DFT results

SiFI3 adsorbate on TaSi2(10-12), Si-terminated by r2SCAN+rVV10//rev-vdW-DF2 (remark: the same calculation in rev-vdW-DF2 missed its lab check) => adsorption energy E_ads (negative = bound) -0.65 eV, formation energy referenced to gas-phase HF, SiH4, HI and H2 -3.97 eV
gas-phase reaction [HfH4]2 → 2 HfH4 by CCSD(T)//PBE0-D3(BJ) (remark: not checked against measurements) => ΔH_diss at 298 K 163.9 kJ/mol
one Pb atom on free-standing monolayer 1H-MoS2 with one S vacancy in the upper face, where it lands from above, in a periodic sheet of 80 atoms by r2SCAN+rVV10 => E_HOMO vs. vacuum level on the side with the atom -5.46 eV, LUMO level, with the atom-side vacuum level as zero -4.81 eV
wurtzite Al0.67Sc0.33N with La on 16.7% of the cation sites, (0001) film at -1% biaxial strain, one quasi-random Al24Sc16La8N48 cell, single domain by r2SCAN (remark: not checked against measurements) => piezoelectric coefficient e33 1.80 C/m2, piezoelectric coefficient e31 -0.74 C/m2, piezoelectric coefficient e15 -0.57 C/m2, effective piezoelectric stress coefficient e31,f of a clamped film -1.73 C/m2
an O vacancy in amorphous InGaZnO4 of low density (5.24 g/cm³), 168-atom sample no. 8 by HSE06 + transition-state theory with r2SCAN prefactors (remark: a learned potential made the glass; not checked against measurements) => lg(D / cm² s⁻¹) at 100 °C for q = +2 -24.1, lg(D / cm² s⁻¹) at 200 °C for q = +2 -19.3, lg(D / cm² s⁻¹) at 300 °C for q = +2 -16.1, lg(D / cm² s⁻¹) at 400 °C for q = +2 -13.9
Ba-substituted perovskite SrTiO3 (1 Ba on Sr sites per 4 formula units), (001) film at 0% biaxial strain, space group Pm, pseudocubic axes a ≤ b by PBEsol (remark: not checked against measurements; for one orientation of the dopants; the cell is polar, so this may be a frozen ferroelectric's response; omits the quantum motion that keeps real SrTiO3 non-polar; includes local shifts around the defects) => polarization estimated from nominal ionic charges 16.1 μC/cm²
pristine Ru(0001), methoxo(methyl)bis(methylcyclopentadienyl)hafnium adsorbed on a full inhibitor layer of aniline (bound by aniline → C6H6N* + ½ H2; 1.9 per nm²), 1.57 nm² cell, gas at 10 Pa by transition-state theory on r2SCAN+rVV10 (remark: not checked against measurements; with estimated vibrations) => log10 of the equilibrium fractional coverage by the intact molecule at 250 °C, ignoring reactions -5.1
amorphous phase of In-Ga-Zn-O with 4:2:3 cation stoichiometry, O atom (bonded to 2 In and 2 Zn; 3.29 Å from the defect) at interstitial H (charge +1; as a hydroxyl; nearest metals Zn at 2.4 Å, In at 2.4 Å, In at 2.7 Å, In at 2.8 Å and In at 3.0 Å) by LAK on r2SCAN geometries (remark: such values missed their lab check; a learned potential made the glass) => ¹⁷O quadrupole coupling C_Q (eQV_zz/h) -1.72 MHz
zirconium nitride in Fm-3m, No. 225, Zr-site Mn by PBEsol on r2SCAN geometries (remark: not checked against measurements) => dissolution energy of Mn with elemental bulk Mn and Zr as reference states 3.68 eV
bare α-quartz SiO2(0001), closed by siloxane bridges, reaction MeOH → OMe* + H* (dissociative adsorption), 1.44 nm² cell by HSE06-D3(BJ)//r2SCAN+rVV10 (remark: one edge is a state of the slab's back) => calculated HOMO–LUMO gap of the thin slab before reaction (including surface states) 7.71 eV, vacuum-referenced highest occupied level of the unreacted slab -9.71 eV, E_LUMO of the slab vs. vacuum (before the step) -2.00 eV
amorphous quaternary In-Ga-Zn-O oxide, In:Ga:Zn = 10:1:1 by atom count by r2SCAN (remark: a learned potential made the glass) => share of Zn atoms that are 4-coordinate 67 %, share of Zn atoms that are 5-coordinate 33 %
amorphous phase of In-Ga-Zn-O with 2:1:1 cation stoichiometry, O atom (bonded to 2 In and 1 Ga; 3.41 Å from the defect) at an O vacancy (charge +2; the missing O was bonded to 2 In, 1 Ga and 1 Zn; nearest metals In at 2.1 Å, Zn at 2.4 Å, Ga at 2.4 Å, In at 2.7 Å and In at 3.5 Å) by r2SCAN (remark: not checked against measurements; a learned potential made the glass; the structure isn't a minimum in HSE06; without the cell's charged background, about 0.2 eV higher per unit of positive charge; with the core hole its sign may differ) => initial-state contribution to the O 1s binding energy shift from the average over O atoms in the defect-free film 0.26 eV, initial-state ΔBE(O 1s) vs. the same atom without the defect 0.52 eV
polar Pca2₁ phase of Hf0.5Zr0.5O2 with 3.12 cat.% Sr and compensating vacancies on 1.56% of O sites, (001) film at +1% biaxial strain, one quasi-random Zr16Hf15SrO63 cell by r2SCAN+rVV10 => effective CN of Sr 6.3, mean bond length around Sr 2.451 Å, effective CN of Hf 6.6, mean bond length around Hf 2.135 Å, effective CN of Zr 6.6, mean bond length around Zr 2.149 Å
initially bare monoclinic ZrO2 (-111) surface at a HF coverage of 5.3 nm⁻², 1.33 nm² cell by rev-vdW-DF2//r2SCAN+rVV10 (remark: a rebuilt layer, which a real surface needn't reach) => vacuum-level shift ΔE_vac from the unmodified surface, with the slab-interior potential as reference 0.00 eV
the first intermediate in the aqueous cleavage of the Si-C bond of SiF3-CH(SiH3)2 (a cluster model of SiC or SiCO) by HF2⁻, 3 further explicit waters, etchant at 1 mol/L, associative path; at this point: adduct by ωB97M-V/SMD//B3LYP-D4 => Si(central)–C(leaving) Wiberg index 0.73, IAO atomic charge at the Si centre 1.96 e, IAO atomic charge on the departing C atom -1.30 e
free pair of neutral fluorine and krypton atoms, lowest electronic state found, head-on collision, by centre-of-mass energy by scalar-relativistic LDA (remark: not checked against measurements) => closest-approach distance at 1000 eV 0.4344 Å, closest-approach distance at 3000 eV 0.2836 Å
transformation of HF plus Si(OH)3(NHSiF3) into SiF4 plus Si(OH)3(NH2) under aqueous conditions, undissociated molecules at 1 mol/L in pure water, no explicit solvent by LC-ωPBE-D3(BJ)/SMD//B3LYP-D4 (remark: checked against only a few measurements; the continuum hydrates HF too weakly) => change in Gibbs energy on reaction at 25 °C -37.7 kJ/mol
Si(111)-2×2 adatom surface, otherwise clean, reaction Cl* + H* → HCl(g) (recombinative desorption) at an adatom and the nearest rest atom (Si-Cl and Ge-H), 1.54 nm² cell by HSE06-D3(BJ)//r2SCAN+rVV10 (remark: not checked against measurements) => energy of reaction to the separated products 2.30 eV, ΔEr to the adsorbed product state, prior to desorption 1.93 eV, desorption energy of the gaseous product 0.37 eV
interstitial Al in amorphous Ti47N33O20, relaxed from the largest voids, mean over sites by PBEsol on r2SCAN geometries (remark: the same calculation in r2SCAN missed its lab check; a learned potential made the glass; single hops understate the barrier to diffusion) => Em of the easiest single hop 1.12 eV, saddle-point energy of the lowest-barrier hop relative to bulk Al 0.98 eV
gaseous PtO, 10 Pa in 100 Pa of N2 by unimolecular rate theory on ωB97M(2)//PBE0-D3(BJ) (remark: the same calculation in ωB97M-V missed its lab check on main-group rates; spin-orbit coupling is treated only roughly; a ground state's spin is unsure) => decadic logarithm of the maximum total rate coefficient for single-step unimolecular decomposition in s⁻¹ at 100 °C -42.9, decadic logarithm of the maximum total rate coefficient for single-step unimolecular decomposition in s⁻¹ at 200 °C -32.5, decadic logarithm of the maximum total rate coefficient for single-step unimolecular decomposition in s⁻¹ at 300 °C -25.6, decadic logarithm of the maximum total rate coefficient for single-step unimolecular decomposition in s⁻¹ at 400 °C -20.8
peroxide defect formed by hole self-trapping (charge state +2) in amorphous In-Ga-Zn-O (In:Ga:Zn = 1:4:1), on atoms within a few Å of an O site at the top of the valence band, originally bonded to Ga at 1.80 Å, In at 2.07 Å, Zn at 2.09 Å by HISS (remark: a learned potential made the glass; not checked against measurements, and a related check on crystals missed; a single hole may be bound too weakly; one site in one model; includes a lasting rearrangement of the glass) => correlation energy U -1.87 eV
pristine Si(100) in the p(2×2) buckled-dimer reconstruction after an uptake of 5.1 Cl atoms nm⁻², recoil ejection of Cl from the surface, kick along the outward normal to the Cl atom, which has 1 Cl-Si bond to the surface and is outermost, 1.18 nm² cell at 0 K by r2SCAN (remark: this method missed its lab check on differences between elements' cohesive energies) => ΔE for removal of neutral Cl to infinity (all atoms frozen) 4.07 eV
wurtzite ZnO with S on 2.08% of the anion sites, stress-free, Zn48O47S cell by PBEsol (remark: not checked against measurements) => open-circuit longitudinal sound velocity along the c axis 6.35 km/s
gas-phase dissociative electron attachment e⁻ + SiMe2(NMe2) → SiMe(NMe2) + CH3⁻ by PBE0-D3(BJ)//ωB97X-D3(BJ) (remark: not checked against measurements) => thermochemical threshold Eth(0 K) 2.24 eV